{"compound": "zinc-blende InP", "space_group": "F-43m", "method": "r2SCAN", "phonon band maximum for the 216-site supercell without the non-analytical correction (NAC) [cm-1]": 341}
{"compound": "2H-WSe2", "space_group": "P63/mmc, no. 194", "system": "2H polytype, at the measured lattice", "method": "r2SCAN", "phonon band maximum for the 120-site supercell without the non-analytical correction (NAC) [cm-1]": 313}
{"compound": "MgO", "method": "r2SCAN", "phonon band maximum for the 160-site supercell without the non-analytical correction (NAC) [cm-1]": 703}